{"compound": "Ba5Al5P", "space_group": "P-6m2", "method": "rVV10", "density of states within about 0.4 eV of the Fermi level [states/eV per atom]": 0.441}
{"compound": "Tl2CrF6", "space_group": "P-3m1", "system": "(11-20) face, 8.7 Å thick film", "method": "PBEsol+DMFT", "largest lasting moment of a d shell in the paramagnet [μB]": 2.881, "largest instantaneous moment of a d shell [μB]": 3.016}